DFT results

According to PBEsol, HfNbO4 (P21) has a theoretical density of 8.747 g/cm³, a mean nearest-neighbour distance of 2.047 Å, an a of 4.938 Å, a b-axis lattice constant of 4.986 Å, a cell length c of 5.171 Å and a ∠(a, c) of the conventional cell of 90.06 degrees.

According to PBEsol, Ge1 O4 Si1 (Imm2) has a theoretical density of 5.233 g/cm³, a mean nearest-neighbour distance of 1.809 Å, an a of 6.106 Å, a b-axis lattice constant of 6.128 Å and a cell length c of 11.17 Å.

At the PBEsol level, PdCo4 (I4/mmm) shows a theoretical density of 10.05 g/cm³, a mean nearest-neighbour distance of 2.436 Å, an a of 2.559 Å and a mean bond length between the Pd site and its 12 nearest neighbours of 2.604 Å.

At the r2SCAN+D3(BJ) level, B5 Ga1 N3 P3 (Amm2) shows a theoretical density of 2.421 g/cm³, a mean nearest-neighbour distance of 1.619 Å, an a of 6.298 Å, a b-axis lattice constant of 2.543 Å, a cell length c of 22.16 Å and an average distance from the Ga site to the atoms in its nearest-neighbour shell of 2.009 Å.

According to PBE, Ag1 Ni2 Sn1 (F4̄3m) has a theoretical density of 9.438 g/cm³, a mean nearest-neighbour distance of 2.699 Å, an a of 6.232 Å and a mean bond length between the Ni site and its 8 nearest neighbours of 2.699 Å.

At the PBEsol level, As2 Ga6 P1 Sb3 (Pm) shows a theoretical density of 5.327 g/cm³, a mean nearest-neighbour distance of 2.472 Å, an a of 7.170 Å, a b-axis lattice constant of 4.139 Å, a cell length c of 10.13 Å and a ∠(a, c) of the conventional cell of 90.02 degrees.

According to PBEsol, Cu1 O2 Zn1 (P3m1) has a theoretical density of 5.795 g/cm³, a mean nearest-neighbour distance of 1.941 Å, an a of 3.183 Å, a cell length c of 5.254 Å and a minimum distance from Cu to any other atom of 1.934 Å.

Experimentally, B1 Co4 Lu1 (P6/mmm) has a = 4.95 Å (CeCo4B type, 298 K). At the PBEsol level, B1 Co4 Lu1 (P6/mmm) shows a theoretical density of 10.09 g/cm³, a mean nearest-neighbour distance of 2.212 Å, an a of 4.870 Å, a cell length c of 6.754 Å and an average distance from the Lu site to the atoms in its nearest-neighbour shell of 2.941 Å.